{"compound": "KLuBeSe3", "space_group": "Cmcm", "method": "DFT-HSE06", "computed electronic band gap [eV]": 2.94}
{"compound": "C12H14Br2N2Zn", "space_group": "C2/c", "method": "DFT-HSE06", "computed electronic band gap [eV]": 4.93}
{"compound": "VNi6Cu2", "space_group": "P-62m", "method": "DFT-r2SCAN", "computed electronic band gap [eV]": 0.00}
{"compound": "Pu3Co", "space_group": "Cmcm", "method": "DFT-r2SCAN", "computed electronic band gap [eV]": 0.00}